Crystal & Symmetry & Method & Photon energy at which the direct absorption coefficient reaches 1 μm⁻¹ [eV] & Calculated excess of the optical onset over the energy gap [eV] & Photon energy at which the direct absorption coefficient reaches 10 μm⁻¹ [eV] & Optical absorption coefficient for vertical transitions at a wavelength of 589 nm [per μm] & Ideal solar cell efficiency η (thickness L = 0.5 μm, direct absorption) [%] \\
\hline
YCrWO6 & P-31c & r2SCAN+U shifted to the HSE06 gap & 3.92 & 0.20 & 4.07 & 0.00 & 0.1 \\
CaHf(PO4)2 & P-3m1 & r2SCAN shifted to the HSE06 gap & 5.87 & 0.10 & 6.74 & 0.00 & 0.0 \\
NaTlThCl6 & P-31c & r2SCAN shifted to the HSE06 gap with spin–orbit coupling & 5.47 & 0.39 & 5.72 & 0.00 & 0.0 \\
CuMoO4 & P21/c & r2SCAN shifted to the HSE06 gap & 3.84 & 0.07 & 3.99 & 0.00 & 0.2 \\
NaLi3Ti2O6 & C2/m & r2SCAN shifted to the HSE06 gap & 5.09 & 0.30 & 5.17 & 0.00 & 0.0 \\
CeMo2O8 & P-3m1 & r2SCAN+rVV10 shifted to the HSE06 gap & 3.78 & 0.12 & 3.83 & 0.00 & 0.4 \\
Si2(CN2)N2 & Aea2 & r2SCAN shifted to the HSE06 gap & 6.00 & 0.23 & 6.26 & 0.00 & 0.0 \\
MgFeAlO4 & P4122 & r2SCAN+U shifted to the HSE06 gap & 4.45 & 0.15 & 4.70 & 0.00 & 0.0 \\